Computed values

Q: What does r2SCAN+U give for AgCdPuO5 in C2/c?
A: The plutonium 5f occupation number per atom is 4.8, the Pu 5f-band center vs. VBM (occupied states) is -2.55 eV, the oxygen 2p occupation number per atom is 4.6 and the O 2p-band center vs. VBM (occupied states) is -3.00 eV.

Q: What does r²SCAN give for LaRh<sub>6</sub>Ge<sub>3</sub>As in P-6m2?
A: The magnitude of C<sub>Q</sub>(Ge) is 38.3 MHz, the Ge NQR frequency ν<sub>NQR</sub> (highest line) is 6.30 MHz, the main component V<sub>zz</sub> of the EFG tensor at As is 1.28 ×10²¹ V/m², the EFG asymmetry parameter η at the As site is 0.00, the magnitude of C<sub>Q</sub>(As) is 9.59 MHz and the As NQR frequency ν<sub>NQR</sub> (highest line) is 4.80 MHz.

Task: estimate the r²SCAN result for Th<sub>2</sub>N<sub>2</sub>Se in P6<sub>3</sub>/mmc.
Answer: conduction-band density-of-states effective mass 0.59 m_e, conduction-band effective DOS at 300 K 1.1e+19 cm⁻³, E<sub>CB2</sub> − E<sub>CB1</sub> 0.28 eV, hole effective mass 0.97 m_e, effective hole mass for density of states calculations 2.4 m_e and effective DOS N<sub>v</sub> (T = 300 K) 9.6e+19 cm⁻³

Task: estimate the r²SCAN result for Hf2ZrAl2 in P4/mbm.
Answer: hafnium 5d occupation number per atom 3.2, centre of gravity of the occupied Hf 5d states with respect to the Fermi energy -1.58 eV, zirconium 4d occupation number per atom 2.9, centre of gravity of the occupied Zr 4d states with respect to the Fermi energy -1.24 eV, aluminum 3p occupation number per atom 2.3 and centre of gravity of the occupied Al 3p states with respect to the Fermi energy -2.42 eV

Task: estimate the r²SCAN result for BaAl3 in Pmma.
Answer: barium 5p occupation number per atom 5.9, centre of gravity of the occupied Ba 5p states with respect to the Fermi energy -14.03 eV, aluminum 3p occupation number per atom 2.4 and centre of gravity of the occupied Al 3p states with respect to the Fermi energy -3.13 eV

Task: estimate the r²SCAN result for cesium lutetium fluoride (Cs<sub>2</sub>LuF<sub>5</sub>) in C2/m.
Answer: heat of formation -3.71 eV atom⁻¹

Q: What does r2SCAN shifted to the HSE06 gap + SOC give for calcium bismuth hydride (Ca<sub>2</sub>BiH) in P4/nmm?
A: The calculated optical absorption onset relative to E<sub>g</sub> is 1.01 eV, the photon energy hν at the 10 per micron onset of direct absorption is 2.19 eV, the α<sub>direct</sub> at λ = 589 nm is 7.2 per μm and the ideal solar cell efficiency for a 0.5 μm thick absorber with direct absorption only is 5.7 %.

Task: estimate the r2SCAN+rVV10 result for Sr<sub>7</sub>Sb<sub>3</sub>O<sub>2</sub> in I4/mmm.
Answer: volume 28.7 A^3/atom